DFT results

Q: What does PBEsol give for the Zr-Mo-Pt compound Zr2MoPt (#225)?
A: The bulk modulus B is 182 GPa.